Computed values

Formula	Symmetry	System	Functional	Volume [Å^3/atom]
NiAg2Al5	Pmm2	-1.2% biaxial strain parallel to (001)	MACE-MPA-0 (machine-learned potential)	15
InGa3SeS3	P3m1	-3% uniaxial strain along [0001]	PBE+D3(BJ)	23
In3Ga2N4As	Imm2	-	GFN1-xTB (tight binding)	17
Mo3ReS8	Imm2	[100] axis strained uniaxially by +0.75%	rev-vdW-DF2	18
Ba4MnRe2O12	R-3m	-	PBE+U	14
SrCaNCl	R3m	-	PET-OMAD-S (machine-learned potential)	20
HfSnO4	P21/m	+0.5% biaxial strain in the (010) plane	PET-OMat-S (machine-learned potential)	12
BaSrHf2O6	P4/mmm	[100] axis strained uniaxially by +1.6%	AM05	14
Au2AgSn	C2/m	at a pressure of 0.5 GPa	DFT-PBE	20
Ga3N2Sb	P3m1	-	DFT-PBEsol	16
CsReS4	I4_1/amd	-	SevenNet-0 (machine-learned potential)	31
CrMoN2	Pmm2	-	PET-OMat-S (machine-learned potential)	9
HfWO4	P2_1	-	DFT-PBE	11
InGa2P3	P3m1	-	DFT-PBEsol	22
Hf2ZrSiO8	Pmm2	-	MACE-MPA-0 (machine-learned potential)	11
NbGeSb	P4/nmm	+3% uniaxial strain along [110]	DFT-PBEsol	19